Simulation summary

Task: estimate the r2SCAN+rVV10 result for tetragonal pentamolybdenum trisilicide (110)/orthorhombic tin sesquisulfide (001) (remark: this method failed a lab check: work of separation).
Answer: W_sep 1.74 J m-2

Q: What does r2SCAN+rVV10 give for tungsten(110) [Im3̄m]/orthorhombic disilicon dinitride oxide (110) (remark: this method failed a lab check: work of separation)?
A: The W_sep is 2.41 J m-2.

Task: estimate the r2SCAN+rVV10 result for hexagonal Zr₅Ge₃(101̄0)/tetragonal magnesium germanium phosphide (001) (remark: this method failed a lab check: work of separation).
Answer: W_sep 2.95 J m-2

Q: What does r2SCAN+rVV10 give for P21/c ZrO2(11-1) on Pm-3m CsPbF3(100)?
A: The W_sep is 0.97 J m-2, the shortest nearest-neighbour distance across the interface is 2.08 angstrom and the interface dipole Δ is 1.35 eV.

Q: What does r2SCAN+rVV10 give for monoclinic tantalum ditelluride (201̄)/tetragonal zirconia(101) (remark: this method failed a lab check: work of separation)?
A: The W_sep is 0.48 J m-2.

Q: What does r2SCAN+rVV10 give for orthorhombic antimony trisulfide (100)/orthorhombic antimony selenide (100)?
A: The W_sep is 0.43 J m-2, the shortest nearest-neighbour distance across the interface is 3.49 angstrom and the interface dipole Δ is 0.12 eV.

Task: estimate the r2SCAN+rVV10 result for tetragonal tantalum dioxide (100)/tetragonal CaZnF₄(112) (remark: this method failed a lab check: work of separation).
Answer: W_sep 1.52 J m-2

Task: estimate the r2SCAN+rVV10 result for Pnnm CrB4(101) on Fd-3m LaPt2(100).
Answer: W_sep 3.32 J m-2, shortest nearest-neighbour distance across the interface 2.14 angstrom and ΔΦ (CrB₄ relative to LaPt₂) 1.36 eV

Task: estimate the r2SCAN+rVV10 result for P4/mmm FePt(100) on Cm InGa3N4(010) [wurtzite (11-20)] (remark: this method failed a lab check: work of separation).
Answer: W_sep 2.54 J m-2

Task: estimate the r2SCAN+rVV10 result for orthorhombic copper germanium telluride (010)/orthorhombic YGe(010).
Answer: W_sep 1.28 J m-2, shortest nearest-neighbour distance across the interface 2.30 angstrom and ΔΦ (Cu₂GeTe₃ relative to YGe) 2.01 eV

Task: estimate the r2SCAN+rVV10 result for monoclinic tantalum ditelluride (201̄)/cubic lead selenide (110) (remark: this method failed a lab check: work of separation).
Answer: W_sep 0.33 J m-2

Task: estimate the r2SCAN+rVV10 result for tetragonal tantalum phosphide (103)/orthorhombic dimolybdenum carbide (111).
Answer: W_sep 3.55 J m-2, shortest nearest-neighbour distance across the interface 2.33 angstrom and ΔΦ (TaP relative to Mo₂C) 0.77 eV

Q: What does r2SCAN+rVV10 give for Pm-3m Cu3Au(111) on R-3c CaCO3(0001) (remark: this method failed a lab check: work of separation)?
A: The W_sep is 0.59 J m-2.

Q: What does r2SCAN+rVV10 give for cubic platinum diphosphide (110)/cubic ScPdSb(110)?
A: The W_sep is 2.03 J m-2, the shortest nearest-neighbour distance across the interface is 2.27 angstrom and the interface dipole Δ is 0.99 eV.

Q: What does r2SCAN+rVV10 give for tetragonal AlGaAs₂(112) [zincblende (110)]/tetragonal Si₃Ge(112) [diamond structure (110)]?
A: The W_sep is 2.47 J m-2, the smallest atom-to-atom distance between the two slabs is 2.37 angstrom and the interface dipole Δ is -0.30 eV.

Q: What does r2SCAN+rVV10 give for scandium(0001) on top of C-ended Ti₃AlC(111)?
A: The W_sep is 4.11 J m-2, the adhesion energy Wad (capped at twice the metal's surface energy) is 3.00 J m-2, the wetting angle is 0 deg and the equilibrium interface separation deq is 1.27 angstrom.

Task: estimate the r2SCAN+rVV10 result for cubic zinc gallate (110)/orthorhombic calcium zirconate (001).
Answer: W_sep 2.34 J m-2, shortest nearest-neighbour distance across the interface 1.84 angstrom and interface dipole Δ 1.47 eV

Q: What does r2SCAN+rVV10 give for cubic PdCu₃(100)/cubic thallium chloride (100) (remark: this method failed a lab check: work of separation)?
A: The W_sep is 0.75 J m-2.

Q: What does r2SCAN+rVV10 give for cubic RuGe(100)/orthorhombic Cs₂P₃(001)?
A: The W_sep is 0.45 J m-2, the shortest nearest-neighbour distance across the interface is 3.68 angstrom and the interface dipole Δ is 3.28 eV.

Q: What does r2SCAN+rVV10 give for cubic calcium fluoride (110)/rhombohedral magnesium titanate (011̄2)?
A: The W_sep is 1.02 J m-2, the shortest nearest-neighbour distance across the interface is 1.99 angstrom and the interface dipole Δ is -1.11 eV.

Task: estimate the r2SCAN+rVV10 result for trigonal magnesium chloride (0001)/cubic zinc sulfide (110).
Answer: W_sep 0.16 J m-2, shortest nearest-neighbour distance across the interface 3.37 angstrom and interface dipole Δ -0.06 eV

Task: estimate the r2SCAN+rVV10 result for the InBr₃ bilayer.
Answer: work of separation W_sep 0.177 J m-2, interlayer shear stiffness 8.9 GPa/nm and interlayer gap between outermost atomic planes 3.206 angstrom

Task: estimate the r2SCAN+rVV10 result for rhombohedral aluminum carbide (0001)/tetragonal bismuth oxytelluride (112).
Answer: W_sep 0.64 J m-2, shortest nearest-neighbour distance across the interface 1.91 angstrom and interface dipole Δ -0.20 eV

Q: What does r2SCAN+rVV10 give for copper(001) on top of hafnium nitride (110)?
A: The W_sep is 3.01 J m-2, the adhesion energy Wad (capped at twice the metal's surface energy) is 3.01 J m-2, the wetting angle is 61 deg and the equilibrium interface separation deq is 2.17 angstrom.

Task: estimate the r2SCAN+rVV10 result for cubic magnesium phosphide (110)/tetragonal bismuth oxyselenide (103).
Answer: W_sep 1.36 J m-2, shortest nearest-neighbour distance across the interface 1.93 angstrom and interface dipole Δ -0.04 eV

Task: estimate the r2SCAN+rVV10 result for hexagonal niobium gallium carbide (0001)/cubic barium oxide (100) (remark: this method failed a lab check: work of separation).
Answer: W_sep 1.16 J m-2

Task: estimate the r2SCAN+rVV10 result for monoclinic tricalcium tungstate (101̄)/tetragonal AlInP₂(100) [zincblende (110)].
Answer: W_sep 1.88 J m-2, shortest nearest-neighbour distance across the interface 1.76 angstrom and interface dipole Δ -1.68 eV

Q: What does r2SCAN+rVV10 give for orthorhombic barium zinc oxysulfide (011)/hexagonal cadmium selenide (112̄0)?
A: The W_sep is 0.46 J m-2, the shortest nearest-neighbour distance across the interface is 2.25 angstrom and the interface dipole Δ is -1.25 eV.

Task: estimate the r2SCAN+rVV10 result for R-3c AlF3(11-20) on F-43m GaSb(110).
Answer: W_sep 0.48 J m-2, shortest nearest-neighbour distance across the interface 1.99 angstrom and interface dipole Δ 1.82 eV

Q: What does r2SCAN+rVV10 give for cubic SrN₂O₆(100)/tetragonal zirconium germanate (001)?
A: The W_sep is 0.50 J m-2, the shortest nearest-neighbour distance across the interface is 2.30 angstrom and the interface dipole Δ is 0.42 eV.

Q: What does r2SCAN+rVV10 give for hexagonal dysprosium(0001)/trigonal tantalum hemicarbide (0001)?
A: The W_sep is 3.50 J m-2, the shortest nearest-neighbour distance across the interface is 2.99 angstrom and the ΔΦ (Dy relative to Ta₂C) is -1.67 eV.

Q: What does r2SCAN+rVV10 give for Cr(110) on Al2O3(01−12) (corundum structure) (remark: this method failed a lab check: a work of adhesion's change between two substrates)?
A: The W_sep is 1.85 J m-2, the adhesion energy Wad (capped at twice the metal's surface energy) is 1.85 J m-2 and the wetting angle is 114 deg.
Experiment gives Cr on Al2O3 a work of adhesion of 2.02 J/m² (single crystal, (0001) face, liquid metal).